First-principles data

CCSD(T)//ωB97X-D3(BJ) gives the gas-phase dissociative ionization e⁻ + AlMe2(GeH3) → AlMe2 + GeH3⁺ + 2 e⁻ (remark: not checked against measurements) a thermochemical threshold energy at 0 K of 11.00 eV.